DFT results

With r2SCAN meta-GGA, we obtain for the Ca2GeSiN4(102) surface [I-42m] (remark: perhaps lowered by a distortion) a surface formation energy of 0.5 J/m².

With r2SCAN meta-GGA, we obtain for NbP [I41md] a volume per atom of 16 A^3/atom.